DFT results

YScNb3C4 in Cm, No. 8, (001) plane strained biaxially by +2.4% | r2SCAN | cell volume per atom: 14 A^3/atom
C4F6 in R-3m, No. 166, P = 1.5 GPa | MACE-MPA-0+D3(BJ) (machine-learned potential) | cell volume per atom: 13 A^3/atom
Ba2Pd6GaAs in R-3m, No. 166, -1% uniaxial deformation along [0001] | PBEsol | cell volume per atom: 21 A^3/atom
HfTi3CrC5 in R3m, No. 160, (0001) plane strained biaxially by -2.25% | PBEsol | cell volume per atom: 10 A^3/atom
Sn13C in I-4m2, No. 119, P = 1 GPa | PET-MAD-S 1.6 (machine-learned potential) | cell volume per atom: 31 A^3/atom
Ca5PdAg4 in P4/mmm, No. 123 | PBEsol | cell volume per atom: 23 A^3/atom
Sn2Zn3Se2Te3 in C2/m, No. 12 | PET-OMAD-S (machine-learned potential) | cell volume per atom: 24 A^3/atom
Zr8Pt4Zn3Hg in Immm, No. 71, (001) plane strained biaxially by +3% | PBEsol | cell volume per atom: 18 A^3/atom
CoCuSb3 in P6_3mc, No. 186 | MACE-MPA-0 (machine-learned potential) | cell volume per atom: 21 A^3/atom
Mg4TeSeS10 in P-1, at 1 GPa | PBEsol | cell volume per atom: 20 A^3/atom
Na3BiAs6Se12 in P-3 | PET-OMat-S (machine-learned potential) | cell volume per atom: 29 A^3/atom
Mn6Fe3Co2Ni in Cm | HSE06 | cell volume per atom: 10 A^3/atom